Simulation summary

TaZrMoTe6, two-dimensional (2D) nanosheet by DFT (r2SCAN) -> net spin moment 0.2 Bohr magnetons per atom
Cd6S4SeTe (No. 156) by PET-OMat-S (machine-learned potential) -> lowest zone-center optical phonon frequency (negative if imaginary) 21.53 cm-1
Mg4ZrSnO8 (P2/m) by DFT (PBEsol) (remark: doubtful) -> ⟨dNN⟩ (Zr site, 6-fold coordination) 2.092 Å
ZnMgO2 (No. 8), under biaxial strain of +1.5% in the (001) plane, other dimensions fixed by DFT (PBEsol) -> average nearest-neighbor distance 1.988 Å, minimum first-shell coordination distance d_min of O 1.982 Å, maximum distance from O to its first-shell neighbors 2.014 Å
alpha′-InAg3, biaxially strained by +1.6% in the (111) plane by r2SCAN+D4 -> electronic density of states near the Fermi level (within about 0.2 eV) 0.289 states/eV per atom, average vF 12.60 10⁵ m/s, mean in-plane stress σ∥ (positive = tensile) 1.708 GPa
Pb4AuNi (No. 97) by MACE-MPA-0 (machine-learned potential) -> lowest zone-center optical phonon frequency (negative if imaginary) 11.65 cm-1
Cd3CSe (No. 47) by DFT (PBE) -> cell parameter a 3.870 Å, b lattice parameter 4.262 Å, unit-cell parameter c 6.581 Å, theoretical density 6.551 g cm⁻³, average nearest-neighbor distance 2.394 Å
RbBSe3 (P21/c), -0.8% biaxial strain in the (100) plane by DFT (r2SCAN) -> electron effective mass 1.02 m_e
WMoO6, sheet by HSEsol (remark: doubtful) -> electron affinity χ 6.9 eV
IrGdSi3 (No. 107) by DFT (PBEsol) -> heat of formation -0.9 eV/atom
ScInN2 (P4/mmm) by DFT (PBE) -> electron effective mass 0.09 m_e
zinc-blende SiGe by DFT (PBEsol) -> modulus of rigidity (Hill average) 57.44 GPa, Young's modulus E in the Hill approximation 139.3 GPa, C11 138.0 GPa, C12 52.34 GPa, C44 69.89 GPa